First-principles data

Q: What does DD-PBE0 on HSE06 geometries give for a Sc(i) center in Si (q = 0, S = 3/2, approximately Td symmetry) (remark: the ground state is unsure; sensitive to the k-mesh)?
A: The net spin on all the Sc atoms is 0.59 electrons and the net spin on all the Si atoms is 2.41 electrons.